Formula, Space group, Case, Functional, Remark, "Orbital contribution to the transverse MR ratio (3-axis avg., B·λ = 100 T·nm) [%]", "Orbital contribution to the transverse MR ratio (3-axis avg., B·λ = 1000 T·nm) [%]", "Orbital Δρ/ρ (B ∥ I, three-axis average, Bℓ = 100 T nm) [%]", "Orbital Δρ/ρ (B ∥ I, three-axis average, Bℓ = 1000 T nm) [%]"
HgIn, "R3̄m, No. 166", DFT-r2SCAN optimised crystal structure, PBEsol + Boltzmann transport with a constant mean free path, not checked against measurements, 1.1, 28, 0.62, 20
φ-AgIn2, I4/mcm, r2SCAN structure, PBEsol + Boltzmann transport with a constant mean free path, not checked against measurements, 3.6, 77, 2.1, 33
hexagonal Pd₂Si, -, DFT-r2SCAN optimised crystal structure, r2SCAN + Boltzmann transport with a constant mean free path, not checked against measurements, 1.9, 50, 0.56, 12
orthorhombic Mo₂NiB₂, -, "crystal structure from r²SCAN, cell edges a, b, c in order of increasing length", r2SCAN + SOC + Boltzmann transport with a constant mean free path, not checked against measurements, 2.2, 64, 1.0, 22
ZrHg₃, "Pm3̄m, No. 221", DFT-r2SCAN optimised crystal structure, r2SCAN + Boltzmann transport with a constant mean free path, not checked against measurements; the lattice has imaginary phonons at 295 K in one or more functionals, 2.3, 41, 0.46, 8.0
D1a MoNi₄, -, DFT-r2SCAN optimised crystal structure, HSE06 + Boltzmann transport with a constant mean free path, not checked against measurements, 1.0, 27, 0.62, 23
ScRh3, Pm-3m, r2SCAN structure, LAK + Boltzmann transport with a constant mean free path, not checked against measurements, 0.76, 29, 0.20, 2.7
Nb₃Si, "I4̄, No. 82", DFT-r2SCAN optimised crystal structure, r2SCAN + Boltzmann transport with a constant mean free path, not checked against measurements, 4.1, 85, 1.6, 26
Rb2Au3Tl, Pmma, "r2SCAN structure, axes a < b < c", LAK + Boltzmann transport with a constant mean free path, not checked against measurements, 4.5, 180, 1.6, 20
YHg₃, "P6₃/mmc, No. 194", DFT-r2SCAN optimised crystal structure, r2SCAN + Boltzmann transport with a constant mean free path, not checked against measurements, 2.3, 62, 1.0, 19
full-Heusler Ni₂ZrSn, -, DFT-r2SCAN optimised crystal structure, HSE06 + Boltzmann transport with a constant mean free path, not checked against measurements, 0.70, 44, 0.14, 2.1
TlCu₄Se₃, "P4/mmm, No. 123", DFT-r2SCAN optimised crystal structure, LAK + Boltzmann transport with a constant mean free path, not checked against measurements, 1.4, 56, 0.83, 31
Sr₃Ge₂N₂, "P2₁/m, No. 11", "DFT-r2SCAN optimised structure, b0 < a0 < c0", r2SCAN + SOC + Boltzmann transport with a constant mean free path, not checked against measurements, 1.2, 70, 1.0, 53
YMgIn, "P6̄2m, No. 189", DFT-r2SCAN optimised crystal structure, LAK + Boltzmann transport with a constant mean free path, not checked against measurements, 1.8, 90, 0.45, 10
Ni₂NbSn, "Fm3̄m, No. 225", DFT-r2SCAN optimised crystal structure, HSE06 + Boltzmann transport with a constant mean free path, not checked against measurements; the lattice has imaginary phonons at 295 K in one or more functionals, 0.17, 8.9, 0.23, 12
cubic perovskite CsAuCl₃, -, DFT-r2SCAN optimised crystal structure, LAK + Boltzmann transport with a constant mean free path, "not checked against measurements; without dispersion, so weakly bound layers or chains may lie too far apart", 0.47, 21, 0.17, 2.9